First-principles data

Crystal  Symmetry  Theory  Colour CIELAB (L*)  Colour CIELAB (a*)  Colour CIELAB (b*)  Colour CIELAB (C*)
tetragonal LaCu$_4$P$_3$  P4/nmm, #129  r²SCAN  76  0.00  -3  3
tetragonal MgMo$_4$Ir$_5$  P4/mmm, #123  r²SCAN  83  -1  1  1
Na2Au3Si2  C2/m  r²SCAN  75  0.00  0.00  1
orthorhombic La$_2$GaGe  Amm2, #38  r²SCAN  75  0.00  -2  2
rhombohedral Ca$_3$Rh$_7$Zn$_2$  R-3m, #166  r²SCAN  85  2  2  3
orthorhombic Ca$_2$Pd$_4$Al$_3$  Cmce, #64  r²SCAN  81  2  7  7
ErAu  Pm-3m  r²SCAN  72  12  13  18
rhombohedral Sc$_3$AuZn$_8$  R3m, #160  r²SCAN  80  4  4  6
monoclinic LaMg$_9$Zn$_3$  C2/m, #12  r²SCAN  90  1  1  1
hexagonal CoNi$_6$Sn  P-6m2, #187  r²SCAN  85  -1  6  6
Ba2Pd6AlAs  R-3m  r²SCAN  76  0.00  0.00  1
monoclinic MgPt$_3$In$_2$  P2/m, #10  r²SCAN  80  2  7  7